Computed values

Q: What does GGA-PBEsol give for monoclinic Cu2Se3Si in Cm (Cm ordered phase)?
A: The formation energy is -0.19 eV per atom.

Task: estimate the GGA-PBEsol result for orthorhombic AlLa2Pd2 in Fdd2.
Answer: formation energy -0.77 eV per atom